Computed values

Calculations on Tl2HgSiSe4 (I-42m) with DFT (LDA) yield a lowest q = 0 optical phonon frequency ν_opt (minus sign if imaginary) of 22.96 1/cm.
With MS2, we obtain for TiGe (Imm2) (using the SnGe cell parameters) a net spin moment of 0.73 μB/atom.
With DFT (r2SCAN), we obtain for MgGaAl (I4mm) a calculated E_g of 0.00 eV.
With DD-r2SCANH, we obtain for YScLu4Ta2O14 (C2/m) a calculated E_g of 5.65 eV.